Formula  Symmetry  Theory  Volume per atom [Å³/atom]
sodium trithiocarbonate  C2/c, No. 15  r²SCAN+rVV10  20.7